PBEsol gives a neutral Nb vacancy (site 1 of 2) in LaYNb2O8 (space group C2) (24-atom cell) a mean outward shift of the defect site's first shell of neighbours of -0.511 Å and a largest shift of a host atom of 1.854 Å. As measured, PbGeO3 (phase not stated) has an optical gap of 3.94 eV (powder, nanostructure, flower-like microstructures of nanorods 100-300 nm wide, optical absorption edge). HSE06 predicts that the point defect Pb_Ge^0 in lead metagermanate (PbGeO3) (space group R-3c) (40-atom cell) has a calculated widest gap near the Fermi level of 1.241 eV and a calculated gap between filled and empty levels of 1.241 eV. PBE gives the point defect V_Sn^0 in InNb6Sn (space group Pm-3) (32-atom cell) a mean outward shift of the defect site's first shell of neighbours of -0.048 Å and a largest shift of a host atom of 0.048 Å. PBE predicts that BiFe2O6Sc (space group R3) has a largest spin moment on one atom of 3.720 μB. r²SCAN gives As substituting for Se (site 1 of 3) in Sn2Ge2SSe3 (space group Pm) (16.7% As) a calculated widest gap near the Fermi level of 0.296 eV and a calculated gap between filled and empty levels of 0.000 eV. r²SCAN predicts that the (11-20) face of GaInS3 (space group R3c) (6.4 Å film) has an ionization energy of 6.50 eV. SevenNet-l3i5 (machine-learned potential) predicts that the point defect Mn_Ti in delta-titanium(III) nitride (1 in 16) has a substitution energy of 3.26 eV. RPBE predicts that the (100) face of tungsten diphosphide (WP2) (space group C2/m) (7.4 Å film) has a density of states within about 0.2 eV of the Fermi level of 0.506 states/eV per atom.